dissociation of adsorbed AlH₃Br into adsorbed AlH₂Br and H on Mo(110) | RPBE//rev-vdW-DF2 (remark: a bond is so stretched that an adsorbate may be little more than its pieces) | forward activation barrier from the adsorbed reactant 0.06 eV
RuCl₂(CO)₂* → RuCl₂(CO)* + CO* on Ru(0001) precovered with 5.9 N atoms/nm², A = 1.02 nm² | r2SCAN+rVV10//rev-vdW-DF2 (remark: the same calculation in rev-vdW-DF2 missed its lab check on clean surfaces' barriers; the barrier may be too high, as the path starts above the reactants' lowest state; the saddle has no imaginary mode on a rigid slab) | forward activation barrier from the adsorbed reactant 1.11 eV | transition-state energy relative to that on the clean surface, both referenced to the gas phase 2.38 eV